{"formula": "a bilayer of ZrSSe (Se-Zr-S from the bottom) on ZrS2 in AbC BcA stacking", "case": "sites lettered from the bottom, anions in capitals, strained to a common lattice", "xc": "HSE06-D3(BJ) on r2SCAN+rVV10 geometries", "remark": "not checked against measurements; sensitive to the layer spacing, which this method didn't relax", "stacking energy relative to AbC AbC [meV per unit cell]": 37.76}
{"formula": "a bilayer of ZrSSe (Se-Zr-S from the bottom) on ZrSSe (S-Zr-Se from the bottom) with its upper layer shifted 1/6 of the cell's long diagonal from AbC CaB stacking", "case": "sites lettered from the bottom, anions in capitals, AbC AbC is at 1/3", "xc": "r2SCAN+rVV10", "remark": "not checked against measurements", "stacking energy relative to AbC AbC [meV per unit cell]": 54.19, "vdW gap d_vdW (atomic plane to atomic plane) [Å]": 3.454}
{"formula": "AbC CaB-stacked PtSSe on ZrS2, with PtSSe ordered S-Pt-Se from the bottom", "case": "sites labeled bottom to top, uppercase for anions and lowercase for cations, strained to the same lattice parameter", "xc": "rev-vdW-DF2", "remark": "not checked against measurements; sensitive to the choice of valence shells", "stacking energy relative to AbC AbC [meV per unit cell]": 102.07, "vdW gap d_vdW (atomic plane to atomic plane) [Å]": 3.496}
{"formula": "ZrSSe-on-PtSe2 bilayer, AbC BcA stacked, with the ZrSSe layer ordered Se-Zr-S upward", "case": "sites labeled bottom to top, uppercase for anions and lowercase for cations, strained to the same lattice parameter", "xc": "r2SCAN+rVV10", "remark": "not checked against measurements", "stacking energy relative to AbC AbC [meV per unit cell]": 21.53, "vdW gap d_vdW (atomic plane to atomic plane) [Å]": 3.190, "ΔV (top vacuum − bottom vacuum) [mV]": 42.1, "interlayer shear phonon frequency with the layers treated as rigid [cm^-1]": 12.6, "layer-breathing phonon frequency with the layers treated as rigid [cm^-1]": 29.7, "areal density of electrons transferred from the bottom to the top layer [×10¹² cm⁻²]": 0.16}
{"formula": "a bilayer of HfSSe (Se-Hf-S from the bottom) on HfS2 in AbC CaB stacking", "case": "sites lettered from the bottom, anions in capitals, strained to a common lattice", "xc": "r2SCAN+rVV10", "remark": "not checked against measurements", "stacking energy relative to AbC AbC [meV per unit cell]": 75.34, "vdW gap d_vdW (atomic plane to atomic plane) [Å]": 3.668, "ΔV (top vacuum − bottom vacuum) [mV]": 47.3}
{"formula": "AbC CaB-stacked HfSSe on SnS2, with HfSSe ordered S-Hf-Se from the bottom", "case": "sites labeled bottom to top, uppercase for anions and lowercase for cations, strained to the same lattice parameter", "xc": "HSE06-D3(BJ) on r2SCAN+rVV10 geometries", "remark": "not checked against measurements; sensitive to the layer spacing, which this method didn't relax", "stacking energy relative to AbC AbC [meV per unit cell]": 115.45}